Calculated properties

Task: estimate the HSE03 result for In₂LaCsI₆ (space group R3) (+1.6% biaxial strain in (0001), no Poisson relaxation).
Answer: computed energy gap 2.99 eV

Task: estimate the rev-vdW-DF2 result for Pt₂Cu₅Fe (space group I4/mmm) (remark: not the ground state).
Answer: near-Fermi-level density of states (DOS, window half-width ≈ 0.4 eV) 0.581 states/eV per atom, spin polarization P close to the Fermi level -47.98 % and largest single-site spin moment (m_max) 2.929 Bohr magnetons

Task: estimate the HSEsol+SOC result for Ta₄Ti₂ZrHfGe₄ (space group Amm2).
Answer: computed energy gap 0.00 eV

Q: What does DFT (PBEsol) give for Mn3Pt2 (space group P4/mmm) (+2% uniaxial strain along [100], other dimensions held) (remark: not the ground state; doubtful; without LO-TO splitting)?
A: The ω_max(Γ) is 255 cm-1.

Task: estimate the DFT (PBEsol) result for NbTiCAs (space group P6̄m2).
Answer: bulk modulus B 206 GPa

Task: estimate the hybrid DFT (HSE06) result for Si₃GeSn₂ (space group I4̄m2) (+3% biaxial strain in (001), no Poisson relaxation).
Answer: computed direct band gap 0.542 eV

Q: What does DFT (PBEsol) give for Li₃SbTe₄ (space group I4̄2m)?
A: The average volume per atom is 31.2 Å³/atom.

Task: estimate the PET-OMAD-S (machine-learned potential) result for WPO₄ (space group Amm2).
Answer: average volume per atom 15.6 Å³/atom

Task: estimate the r2SCAN+rVV10 result for NiAsS₄ (space group C2/m).
Answer: average volume per atom 18.3 Å³/atom

Task: estimate the DFT (PBEsol) result for Rb2AgRhF6 (space group Fm-3m).
Answer: formation energy -1.98 eV per atom

Task: estimate the WC result for AlIrO₄ (space group Cmmm).
Answer: computed energy gap 0.00 eV

Q: What does GAM give for AuRb₂I (space group R3̄m)?
A: The computed energy gap is 2.57 eV.